Simulation summary

[r2SCAN] hexagonal V12Al3C8 (P6_3/mcm, #193): formation energy = -0.64 eV/atom
[r2SCAN] monoclinic Mo2NiP3 (C2/m, #12): formation energy = -0.58 eV/atom